Task: estimate the r²SCAN result for a neutral O vacancy (next to 1 Ru and 2 W) in WRuO4 (P-421m) (24-atom cell).
Answer: D(E) averaged from about 0.4 eV below to about 0.4 eV above E$_{F}$ 0.205 states/eV per atom

Q: What does DFT-LDA give for SnGe$_{2}$ (P3m1, no. 156)?
A: The D(E) averaged from about 0.4 eV below to about 0.4 eV above E$_{F}$ is 0.090 states/eV per atom.

Task: estimate the GGA-PBE result for neutral N in an interstitial position in bcc iron (32-atom host supercell).
Answer: D(E) averaged from about 0.4 eV below to about 0.4 eV above E$_{F}$ 0.880 states/eV per atom, spin polarization near the Fermi level 20.19 %, net spin magnetization integrated over the cell 70.71 μ_B and maximum local spin moment 2.340 μ_B

Q: What does GGA-PBEsol give for AlIn$_{3}$Sb$_{4}$ (Pm$\bar{3}$m, no. 221) (remark: doubtful)?
A: The D(E) averaged from about 0.4 eV below to about 0.4 eV above E$_{F}$ is 0.554 states/eV per atom.

Q: What does GGA-PBEsol give for neutral He in an interstitial position in rhodium (27-atom host supercell)?
A: The D(E) averaged from about 0.4 eV below to about 0.4 eV above E$_{F}$ is 1.348 states/eV per atom.

Task: estimate the LAK result for Hf replacing Zr in ZrTiN$_{2}$ (P3m1, no. 156) (1/9 substitution).
Answer: D(E) averaged from about 0.4 eV below to about 0.4 eV above E$_{F}$ 0.277 states/eV per atom

Q: What does GGA-PBE give for Pb replacing Sn (site 1 of 2) in Ni$_{2}$CuSn (Amm2, no. 38) (1/8 substitution)?
A: The D(E) averaged from about 0.4 eV below to about 0.4 eV above E$_{F}$ is 0.619 states/eV per atom.

Q: What does DFT-LDA give for SnPbSi$_{4}$Ge$_{6}$ (Pm, no. 6)?
A: The D(E) averaged from about 0.4 eV below to about 0.4 eV above E$_{F}$ is 0.072 states/eV per atom.

Q: What does r²SCAN give for Si replacing Al (next to 8 Al and 4 Ta) in Ta$_{3}$Al$_{5}$ (P4/mmm, no. 123) (doped with 5% silicon)?
A: The D(E) averaged from about 0.4 eV below to about 0.4 eV above E$_{F}$ is 0.400 states/eV per atom.

Task: estimate the GGA-PBEsol result for MgMnMo2N4 (P-3m1).
Answer: D(E) averaged from about 0.4 eV below to about 0.4 eV above E$_{F}$ 0.292 states/eV per atom, spin polarization near the Fermi level -0.30 % and maximum local spin moment 1.699 μ_B

Task: estimate the GGA-PBE result for a neutral vacancy on the La sublattice in LaPd$_{5}$ (P6/mmm, no. 191) (36-atom host supercell).
Answer: D(E) averaged from about 0.4 eV below to about 0.4 eV above E$_{F}$ 0.846 states/eV per atom

Task: estimate the GGA-PBE result for a neutral vacancy on the W sublattice in W$_{2}$MoN$_{3}$ (P$\bar{6}$m2, no. 187) (+2% biaxial strain in the (0001) plane, 24-atom supercell).
Answer: D(E) averaged from about 0.4 eV below to about 0.4 eV above E$_{F}$ 0.465 states/eV per atom

Task: estimate the GGA-PBE result for a neutral vacancy on the Cu sublattice in infinite-layer CaCuO$_{2}$ (32-atom host supercell).
Answer: D(E) averaged from about 0.4 eV below to about 0.4 eV above E$_{F}$ 0.209 states/eV per atom

Q: What does GGA-PBEsol give for C replacing As (4-fold site) in RbCd$_{4}$As$_{3}$ (R$\bar{3}$m, no. 166) (doped with 8.33% carbon)?
A: The D(E) averaged from about 0.4 eV below to about 0.4 eV above E$_{F}$ is 0.139 states/eV per atom.

Q: What does PBE+D3(BJ) give for a neutral vacancy on the Ta sublattice in TaNbS$_{3}$Se (P3m1, no. 156) (24-atom host supercell) (remark: doubtful)?
A: The D(E) averaged from about 0.4 eV below to about 0.4 eV above E$_{F}$ is 0.525 states/eV per atom.

Task: estimate the GGA-PBE result for Pb$_{3}$Si$_{3}$N$_{8}$ (C2, no. 5) (remark: doubtful).
Answer: D(E) averaged from about 0.4 eV below to about 0.4 eV above E$_{F}$ 0.045 states/eV per atom